{"formula": "substitutional As on Si site 1 of plane 4, with 4 Si nearest neighbors, in wide sample 10 of an amorphous Ti₀.₅₀Si₀.₅₀ contact to Si", "xc": "PET-MAD (a learned potential, unrelaxed)", "ΔE_seg (bulk reference) [eV]": -0.0465}